1. NaAgI6 (P-1), +0.75% biaxial strain in the (001) plane: AM05 (remark: doubtful: it relaxed to a cell whose proportions differ from the given one's by over 8%) hole effective mass (harmonic mean over directions) 0.228 m₀, strain energy per atom 0.197 meV/atom, average of the two in-plane principal stresses (tension taken as positive) 0.100 GPa